First-principles data

WV2 (space group P-3m1, No. 164) by r²SCAN -> DOS near EF (about ±0.2 eV) 1.196 states/eV per atom, average Fermi velocity 3.374 10⁵ m/s
SrMgAu5 (space group I-4m2) by r²SCAN -> DOS near EF (about ±0.2 eV) 0.333 states/eV per atom
TaCu2 (space group P6/mmm), (11-20) surface, 10.5 Å film by vdW-DF3-opt1 -> DOS near EF (about ±0.2 eV) 0.770 states/eV per atom
Au4ScCa, slab cut parallel to the (110) plane, approx. thickness 10 Å, Pd instead of the outermost Au by GGA-PBEsol (remark: doubtful) -> DOS near EF (about ±0.2 eV) 0.455 states/eV per atom
Zn7Ir3 (100) (space group C2/m, No. 12), d_slab = 13.3 Å by optB88-vdW -> DOS near EF (about ±0.2 eV) 0.322 states/eV per atom
NiTbMg (001) (space group Cmcm, No. 63), d_slab = 9.8 Å by GGA-PBEsol -> DOS near EF (about ±0.2 eV) 2.923 states/eV per atom, near-EF spin polarization -72.91 %, maximum local spin moment 5.898 μ_B
IrBa (10-10) (space group P6_3/mmc, No. 194), d_slab = 11.3 Å by r²SCAN -> DOS near EF (about ±0.2 eV) 1.071 states/eV per atom
Ti2ScN2 (010) (space group Immm, No. 71), d_slab = 8.2 Å by MS1 -> DOS near EF (about ±0.2 eV) 0.586 states/eV per atom